Computed values

monoclinic (P21/c) HfO2 with Pr on 6.25% of the cation sites and compensating vacancies on 1.56% of the O sites, stress-free, one quasi-random Hf30Pr2O63 cell by r2SCAN+rVV10 (remark: not checked against measurements) => shortest cell edge in the pseudocubic setting 5.112 Å, second-longest pseudocubic lattice parameter 5.222 Å, long-axis lattice parameter of the pseudocubic cell 5.270 Å
TiF4 adsorbed on bare NiAl(110), coverage 1.08 per nm², intact by r2SCAN+rVV10 (remark: this method missed its lab check) => electronic adsorption energy ΔE_ads, exothermic negative -1.52 eV
gas-phase ion-pair formation e⁻ + MoO2(Me-amd)2 → MoO(Me-amd)2⁺ + O⁻ + e⁻, Me-amd: N,N'-dimethylacetamidinato by B2GP-PLYP-D3(BJ)//ωB97X-D3(BJ) (remark: not checked against measurements) => 0 K thermochemical threshold energy 9.54 eV
Co at the coincidence-lattice interface between Rh(111) and Si-terminated 3C-SiC(111), one solute atom per 0.75 nm², matched at 4:3 surface cells, rotated by 30°, SiC strained by 0.7% and 0.7% by r2SCAN (remark: this method missed its lab check; an idealized interface, with no sites tried inside the SiC; may not be fully relaxed; the conductor would break within itself first; includes a transfer of charge that parted faces wouldn't have) => change in Griffith work of interfacial separation per solute atom (Rice-Wang, negative if embrittling), solute on the SiC fracture surface 0.46 eV, areal change in work of separation caused by the solute (negative if embrittling), solute on the SiC fracture surface 0.10 J/m^2
polar orthorhombic HfO2 with Ti substituting for 12.5% of the cations, (111) film at 0% biaxial strain, one quasi-random Hf28Ti4O64 cell, single domain, axis 1 the long one and 3 along the polarization as counted from fluorite by PBEsol (remark: not checked against measurements) => e33 -1.79 C m⁻², e31 -2.89 C m⁻², e32 -2.03 C m⁻², e15 -0.52 C m⁻², e24 0.73 C m⁻²
K–Zr pair (neutral atoms, isolated), lowest electronic state found, relative to the separate atoms by scalar-relativistic MP2 (remark: not checked against measurements) => E_int at R = 1.5 Å 20.45 eV, E_int at R = 1.6 Å 14.18 eV, E_int at R = 1.8 Å 6.805 eV, E_int at R = 2 Å 3.307 eV, E_int at R = 2.2 Å 1.635 eV, E_int at R = 2.4 Å 0.807 eV
He–Sc pair (neutral atoms, isolated), lowest electronic state found, head-on collision, by centre-of-mass energy by scalar-relativistic CCSD(T) (remark: not checked against measurements) => minimum interatomic separation R_min in a collision at 1000 eV 0.2065 Å, minimum interatomic separation R_min in a collision at 3000 eV 0.1055 Å
the (11-22)[1-100] symmetric tilt grain boundary in hcp Ru by RPBE (remark: not checked against measurements) => work of separation, W_sep 5.13 J/m^2
HfSiO4-on-silicon system with (001) substrate orientation, O atom (bonded to 1 Si at 1.61 Å and 1 Hf at 1.98 Å with an angle of 148°; 5.4 Å into the amorphous HfSiO4 from the interface) in a stack by HSE06 ΔSCF (remark: atoms' shifts narrowly missed their lab check; one small model of the interface) => O 1s binding energy shift relative to the average inside the amorphous HfSiO4 -0.59 eV
MoO2Br2 on Si/Mo(110) at an Si precoverage of 10.7 atoms/nm², 1.12 nm² cell by RPBE//rev-vdW-DF2 (remark: the same calculation in rev-vdW-DF2 missed its lab check on clean surfaces; an adsorbed state may be short-lived) => adsorbate binding energy (negative = attractive) -0.58 eV
the gas-phase dissociative ionization e⁻ + SnMe(NH2)3 → Sn(NH2)3 + CH3⁺ + 2 e⁻ by r2SCAN-D4//ωB97X-D3(BJ) (remark: not checked against measurements) => 0 K thermochemical threshold energy 12.56 eV
polar orthorhombic (Pca21) Hf0.5Zr0.5O2 with Ce on 6.25% of the cation sites, (111) film at -1% biaxial strain, one quasi-random Hf15Zr15Ce2O64 cell, single domain, axis 1 the long one and 3 along the polarization as counted from fluorite by r2SCAN (remark: not checked against measurements) => elastic tensor component C44 89 GPa, elastic tensor component C55 88 GPa, elastic tensor component C66 126 GPa
V_O in a-In-Ga-Zn-O (In:Ga:Zn = 5:1:3), mean over sites by DD-PBE0 (remark: a learned potential made the glass; not checked against measurements; in r2SCAN it would probably ionise first at most sites; a larger cell would probably lower r2SCAN's barrier at most sites) => lowest single-hop vacancy migration barrier, charge 0 1.80 eV
K–Ru pair (neutral atoms, isolated), lowest electronic state found, positive if the Ru end is positive by scalar-relativistic r2SCAN => dipole moment at R = 2 Å -3.89 D, dipole moment at R = 2.2 Å -5.99 D, dipole moment at R = 2.4 Å -6.24 D, dipole moment at R = 2.6 Å -6.48 D
HfO2:Gd,Ce (antipolar Pbca, Gd = 12.5% of cations, Ce = 6.25% of cations, compensating V_O = 3.12% of O sites), stress-free, one quasi-random Hf26Gd4Ce2O62 cell by HSE06 on r2SCAN+rVV10 geometries (remark: not checked against measurements; the polar phase is strongly distorted) => energy referenced to the polar Pca21 structure 0.0 meV per formula unit
rhombohedral indium gallium zinc oxide (R3m, #160), gold dopant on a zinc site by DD-RSH-CAM (remark: a charge may not be stable; a further charge may be stable; this method missed its lab check) => most positive stable charge 2 e